DFT results

Task: estimate the r2SCAN+rVV10 result for Rb2AgTaS4 [Fddd].
Answer: bulk modulus 20 GPa